DFT results

r²SCAN ΔSCF on r²SCAN+rVV10 geometries gives a C atom (in C3H8HfN; bonded to 2 H, N and C) of the adsorbed product of the step O-H* + (O)2Hf(NEtMe)2* → (O)3Hf(NEtMe)* + HNEtMe (earlier: Hf(NEtMe)4 binds at O-H and loses NEtMe as HNEtMe, then the grafted group loses NEtMe as HNEtMe to another O-H) on hydroxylated monoclinic HfO$_2$(001) surface (7.6 bridging OH/nm²) (surface coverage 0.95 nm⁻²) (remark: not checked against measurements; the product may have lower forms) a C 1s core-level shift with respect to C bound to 2 H, N and C in gaseous TEMAH of -0.02 eV, an initial-state core-level binding-energy shift of C 1s relative to C bonded to 2 H, N and C in TEMAH gas of 0.68 eV and a final-state (screening) contribution to the C 1s core-level shift relative to C bonded to 2 H, N and C in gaseous Hf(NEtMe)4 of -0.70 eV. r²SCAN ΔSCF gives N on C's site next to Si on C's site in 4H-SiC (P63mc) (4H polytype, charge -1, on the C site with 4 Si at 1.89 Å and the C site with 4 Si at 1.88 to 1.90 Å, atom: C with 4 Si at 1.85 to 1.90 Å, 3.0 Å from the defect) (remark: such values missed their lab check) a C 1s binding energy shift with respect to the corresponding site in the pristine bulk of -0.83 eV, a C 1s core-level shift with respect to the site-averaged pristine bulk value of -0.86 eV, a C 1s initial-state CLS vs. the equivalent site in defect-free bulk of -0.66 eV and a final-state relaxation contribution to the C 1s BE shift from the perfect-lattice value at the same site of -0.17 eV. PBEsol ΔSCF on r²SCAN+rVV10 geometries gives a C atom (bonded to H, N and C; one of 2 alike) of intact adsorbed pyridine on Al$_2$O$_3$(0001) (α phase, hydroxylated, terminal OH: 5.1 nm⁻², bridging OH: 5.1 nm⁻²) (surface coverage 0.73 nm⁻²) (remark: not checked against measurements; a bond of the surface opens) a C 1s CLS vs. C bound to H, N and another C in gas-phase C5H5N of 0.63 eV. RPBE ΔSCF on r²SCAN+rVV10 geometries gives a C atom (bonded to O and 2 C; one of 2 alike) of intact adsorbed 2,2,6,6-tetramethyl-3,5-heptanedione (enol) on Ru(0001) slab with an ordered (2×2) overlayer of O adatoms in threefold hcp positions (¼ monolayer) (surface coverage 0.57 nm⁻²) (remark: not checked against measurements) a core-level C 1s binding-energy shift (relative to C bonded to O and 2 C in gaseous Hthd, a mean over 2 such atoms, after adding the adsorbate-free surface's work function) of -1.52 eV. PBEsol ΔSCF on HSE06 geometries gives a C atom (bonded to 1 C at 1.68 Å and 4 Si at 1.79 to 1.92 Å; 2.0 Å from the defect's centre; 1.5 Å into the 4H-SiC from the interface at the Si face (0001) of 4H-SiC) at a C dangling bond (backed by three Si, a C adatom over a second-layer C) with added H (charge +2; 0.5 Å into the amorphous SiO2 from the interface at the Si face (0001) of 4H-SiC) in a stack of polar-face SiO$_2$/4H-SiC interface model 2 (remark: atoms' shifts narrowly missed their lab check; one small model of the interface; the defect has rebonded away from its first site) a C 1s binding energy shift with respect to the average in the interior of defect-free 4H-SiC of 1.99 eV, an initial-state C 1s CLS vs. the mean line of the defect-free 4H-SiC interior of 1.91 eV and a final-state contribution to the C 1s core-level shift relative to the mean line inside defect-free 4H-SiC of 0.08 eV. r²SCAN ΔSCF on r²SCAN+rVV10 geometries predicts that a C atom (in COS; bonded to O and S, and to C of the surface) of reacted COS (turned into C2H3OS (with CH3 from the slab, on Si)) on silylated SiO$_2$ (α-cristobalite, (101) face) with 2.4 –OSi(CH₃)₃ and 2.4 residual OH per nm² (surface coverage 0.61 nm⁻²) (remark: not checked against measurements; one of several forms of this termination; other products may be lower; less sure, as electrons probably drifted into a level that the hole pulls down) has a change in carbon 1s binding energy from that of carbon bonded to oxygen and sulfur in COS vapor of -2.74 eV and a screening part of the C 1s BE shift vs. the C with O and S neighbors in gaseous COS of -1.74 eV. HSE06 ΔSCF on r²SCAN+rVV10 geometries predicts that a C atom (in a molecule with no bond to the surface; bonded to H, 2 C and Ru; one of 5 alike) of intact adsorbed (2,4-dimethylpentadienyl)(ethylcyclopentadienyl)ruthenium on β-Si$_3$N$_4$ (0001) facet functionalized with NH$_2$ at 6.0/nm² and NH at 6.0/nm² (surface coverage 0.67 nm⁻²) (remark: not checked against measurements) has a core-level C 1s binding-energy shift (relative to C bonded to H, 2 C and Ru in gaseous Ru(EtCp)(dmpd), a mean over 5 such atoms) of -0.55 eV. r²SCAN ΔSCF on r²SCAN+rVV10 geometries gives a C atom (bonded to H and C, and to 3 Mo of the surface; one of 2 alike) of intact adsorbed C2H2 on bare (110)-oriented molybdenum surface (surface coverage 0.89 nm⁻²) (remark: not checked against measurements) a C 1s core-level shift relative to C bonded to H and C in gas-phase C$_2$H$_2$ (adsorbate-free surface's work function added) of -3.19 eV, an initial-state part of the C 1s shift (relative to C bonded to H and C in gaseous C2H2, after adding the adsorbate-free surface's work function) of 1.11 eV and a final-state (screening) part of the C 1s shift (relative to C bonded to H and C in gaseous C2H2, after adding the adsorbate-free surface's work function) of -4.30 eV.